Calculated properties

[HSE06@PBE] Ga2 In6 Se5 Te3 (Pm), biaxially strained by +2% in the (001) plane, cell otherwise fixed: calculated band gap = 0.2 eV
[MACE-MPA-0 (machine-learned potential)] Ca1 Cd1 Zn10 (P6/mmm), +3.6% strain applied along the [11-20] axis: volume = 18 Å³/atom